Calculated properties

When gaseous GeMe(OH)2 (name: dihydroxo(methyl)germanium) is calculated with r²SCAN-D4//ωB97X-D3(BJ) (remark: not checked against measurements), the vertical ionization energy is 8.05 eV, the adiabatic ionization energy is 7.03 eV, the vertical electron affinity is 0.95 eV, the adiabatic electron affinity is 1.72 eV and the anion vertical detachment energy is 2.32 eV. When gaseous Mg(OH)2 (name: dihydroxomagnesium) is calculated with r²SCAN-D4//ωB97X-D3(BJ) (remark: not checked against measurements), the vertical ionization energy is 9.82 eV, the adiabatic ionization energy is 9.90 eV, the adiabatic electron affinity is 0.43 eV and the anion vertical detachment energy is 0.93 eV. When gaseous HC3N (name: cyanoacetylene) is calculated with PBE0-D3(BJ)//ωB97X-D3(BJ), the vertical ionization energy is 11.49 eV and the adiabatic ionization energy is 11.29 eV. We ran B2GP-PLYP-D3(BJ)//ωB97X-D3(BJ) on gaseous TeHF (name: fluorohydridotellurium) (remark: not checked against measurements) and found that its vertical ionization energy is 9.14 eV, its adiabatic ionization energy is 9.10 eV, its vertical electron affinity is 0.50 eV and its anion vertical detachment energy is 1.97 eV. We ran B2GP-PLYP-D3(BJ)//ωB97X-D3(BJ) on gaseous MoO2Cl2 (name: dichlorodioxomolybdenum) (remark: not checked against measurements; spin-contaminated) and found that its vertical ionization energy is 12.54 eV. When gaseous Sb(OMe)2 (name: dimethoxoantimony) is calculated with B2GP-PLYP-D3(BJ)//ωB97X-D3(BJ) (remark: not checked against measurements), the vertical ionization energy is 7.53 eV, the adiabatic ionization energy is 6.90 eV, the vertical electron affinity is 0.86 eV, the adiabatic electron affinity is 1.12 eV and the anion vertical detachment energy is 1.24 eV. We ran CCSD(T)//ωB97X-D3(BJ) on gaseous SiH2(PH3) (name: dihydrido(phosphine)silicon) (remark: not checked against measurements) and found that its vertical ionization energy is 8.08 eV, its adiabatic ionization energy is 7.41 eV, its adiabatic electron affinity is 0.10 eV and its anion vertical detachment energy is 0.80 eV. When gaseous ScH2(OH) (name: dihydrido(hydroxo)scandium) is calculated with B2GP-PLYP-D3(BJ)//ωB97X-D3(BJ) (remark: not checked against measurements), the vertical ionization energy is 9.56 eV, the adiabatic ionization energy (the cation is rearranged) is 7.23 eV, the vertical electron affinity is 0.29 eV, the adiabatic electron affinity is 0.55 eV and the anion vertical detachment energy is 0.81 eV. We ran r²SCAN-D4//ωB97X-D3(BJ) on gaseous AuCl2 (name: gold dichloride) (remark: not checked against measurements) and found that its vertical ionization energy is 10.44 eV, its vertical electron affinity is 3.96 eV, its adiabatic electron affinity is 4.04 eV and its anion vertical detachment energy is 4.20 eV. When gaseous Cu(hfac) (name: (hexafluoroacetylacetonato)copper) is calculated with PBE0-D3(BJ)//ωB97X-D3(BJ) (remark: not checked against measurements; the double hybrid and the other functionals disagree), the vertical ionization energy is 9.04 eV and the adiabatic ionization energy is 8.64 eV. We ran ωB97M-V//ωB97X-D3(BJ) on gaseous IrO2F2 (name: difluorodioxoiridium) (remark: not checked against measurements; unsure, as CCSD(T) disagrees) and found that its vertical ionization energy is 11.20 eV and its adiabatic electron affinity is 4.40 eV. When gaseous Mg(OH)(OiPr) (name: hydroxo(isopropoxo)magnesium) is calculated with r²SCAN-D4//ωB97X-D3(BJ) (remark: not checked against measurements), the vertical ionization energy is 8.82 eV, the adiabatic ionization energy is 8.59 eV, the adiabatic electron affinity is 0.52 eV and the anion vertical detachment energy is 1.27 eV. When gaseous SI (name: sulfur monoiodide) is calculated with B2GP-PLYP-D3(BJ)//ωB97X-D3(BJ) (remark: not checked against measurements), the vertical ionization energy is 8.95 eV, the vertical electron affinity is 2.36 eV, the adiabatic electron affinity is 2.47 eV and the anion vertical detachment energy is 2.50 eV. When gaseous SnF4(PMe3) (name: tetrafluoro(trimethylphosphine)tin) is calculated with ωB97M-V//ωB97X-D3(BJ) (remark: not checked against measurements), the vertical ionization energy is 10.53 eV, the adiabatic ionization energy is 8.97 eV, the adiabatic electron affinity is 1.32 eV and the anion vertical detachment energy is 2.75 eV. We ran ωB97M-V//ωB97X-D3(BJ) on gaseous SiCl3(NHtBu) (name: (tert-butylamino)trichlorosilane) (remark: not checked against measurements) and found that its vertical ionization energy is 9.46 eV, its adiabatic ionization energy is 8.88 eV, its adiabatic electron affinity is 0.19 eV and its anion vertical detachment energy is 2.36 eV. We ran CCSD(T)//ωB97X-D3(BJ) on gaseous HONO (name: nitrous acid) and found that its vertical ionization energy is 11.59 eV, its adiabatic ionization energy is 10.89 eV and its adiabatic electron affinity is 0.32 eV.